Simulation summary

r2SCAN-D4//ωB97X-D3(BJ) gives gaseous RhBr (name: rhodium monobromide) (remark: not checked against measurements) a vertical electron affinity of 1.61 eV, an adiabatic electron affinity of 1.68 eV and an anion vertical detachment energy of 1.69 eV. CCSD(T)//ωB97X-D3(BJ) predicts that gaseous BH2I (name: iodoborane) (remark: not checked against measurements) has a vertical electron affinity of 0.31 eV, an adiabatic electron affinity of 0.54 eV and an anion vertical detachment energy of 1.02 eV. PBE0-D3(BJ)//ωB97X-D3(BJ) predicts that gaseous NiCp (name: (cyclopentadienyl)nickel) (remark: not checked against measurements) has a vertical electron affinity of 0.67 eV. B2GP-PLYP-D3(BJ)//ωB97X-D3(BJ) gives gaseous Ni(N2) (name: (dinitrogen)nickel) (remark: not checked against measurements; the double hybrid and the other functionals disagree) a vertical electron affinity of -0.75 eV and an adiabatic electron affinity (the anion is in loosely held pieces) of -0.45 eV. r2SCAN-D4//ωB97X-D3(BJ) gives gaseous WI (name: tungsten monoiodide) (remark: not checked against measurements; includes a large, rough spin-orbit shift; probably a little low, as the bonds to iodine come out too short) a vertical electron affinity of 1.32 eV. ωB97M-V//ωB97X-D3(BJ) gives gaseous CFCl (name: chlorofluoromethylene) (remark: not checked against measurements) a vertical electron affinity of 0.49 eV and an anion vertical detachment energy of 1.55 eV. PBE0-D3(BJ)//ωB97X-D3(BJ) predicts that gaseous GeBr3I (name: tribromoiodogermane) (remark: not checked against measurements; probably a little low, as the bonds to iodine come out too short) has a vertical electron affinity of 1.55 eV and an anion vertical detachment energy of 3.32 eV. B2GP-PLYP-D3(BJ)//ωB97X-D3(BJ) predicts that gaseous TeI4 (name: tellurium tetraiodide) (remark: not checked against measurements; probably a little low, as the bonds to iodine come out too short) has a vertical electron affinity of 2.39 eV and an anion vertical detachment energy of 3.90 eV. ωB97M-V//ωB97X-D3(BJ) predicts that gaseous VOCl2 (name: dichlorooxovanadium) (remark: not checked against measurements) has a vertical electron affinity of 2.61 eV, an adiabatic electron affinity of 2.99 eV and an anion vertical detachment energy of 3.36 eV. B2GP-PLYP-D3(BJ)//ωB97X-D3(BJ) predicts that gaseous MoO3 (name: molybdenum trioxide) (remark: not checked against measurements) has a vertical electron affinity of 2.65 eV, an adiabatic electron affinity of 2.91 eV and an anion vertical detachment energy of 3.00 eV. B2GP-PLYP-D3(BJ)//ωB97X-D3(BJ) predicts that gaseous SnH2I (name: dihydridoiodotin) (remark: not checked against measurements; probably a little low, as the bonds to iodine come out too short) has a vertical electron affinity of 1.90 eV and an anion vertical detachment energy of 3.05 eV. CCSD(T)//ωB97X-D3(BJ) predicts that gaseous AsHI (name: hydridoiodoarsenic) (remark: not checked against measurements; probably a little low, as the bonds to iodine come out too short) has a vertical electron affinity of 1.60 eV and an anion vertical detachment energy of 1.74 eV.